First-principles data

[r²SCAN] Y3Pd2 (P4/mbm), (210) slab: workfunction = 3.0 eV
[r²SCAN] Ti2Os3Si (P63/mmc): shear elastic modulus = 39 GPa, elastic modulus = 110 GPa
[HSE] 2H-CuScO2 (P63/mmc): net magnetization = 0.0 μ_B/atom
[r²SCAN+rVV10] CuCdZnTe3 (Cm): shear elastic modulus = 13 GPa, elastic modulus = 37 GPa
[HSE06 with spin-orbit coupling where it matters, at 300 K] Be3TeSe2 (Imm2): valence-band DOS effective mass m_d* from HSE06 = 0.52 m_0
[r²SCAN] Mn5GaN2 (Cmmm), (100) slab: E_surf = 1.1 J/m^2
[r²SCAN] NaY2Se3 (P63/mmc): shear elastic modulus = 25 GPa, elastic modulus = 64 GPa
[r²SCAN] Ga2TiO5 (P21/c), (001) surface: E_surf = 1.0 J/m^2
[GW (G0W0@HSE06)] AgBe2AlO4 (R-3m), start: HSE06: computed VBM–CBM gap = 4.1 eV
[HSE] CmHf6N9 (R-3): computed E_g (with SOC) = 2.53 eV
[r²SCAN] LiYb6Cu22 (Fm-3m): shear elastic modulus = 34 GPa, elastic modulus = 89 GPa
[HSE] Ga2SiO5 (Pnnm): computed lowest direct bandgap = 5.40 eV